Calculated properties

| formula | case | functional | remark | decimal log of the ratio of uptake rates on TiN(100) and on Si₃N₄ at 250 °C | decimal log of the ratio of uptake rates on TiN(100) and on Si₃N₄ at 350 °C |
|---|---|---|---|---|---|
| uncovered TiN(100) vs. amorphous Si₃N₄ functionalized with NH₂ at 4.3/nm² and NH at 4.3/nm² | initial uptake of (1-ethyl-1,4-cyclohexadiene)(ethylbenzene)ruthenium after the inhibitor ethanol (100 Pa; a full layer wherever it stays), precursor gas at 10 Pa | transition-state theory on r²SCAN+rVV10 (no better than guessing on published processes) | this method missed its lab check on sticking probabilities; first steps on ideal surfaces, not a film's selectivity; one patch of a glass that a learned potential made; the slab has a lower form; this approach missed its lab check on selectivity; uptake on Si3N4 is rough; uptake on TiN(100) may be too low | -41.8 | -35.5 |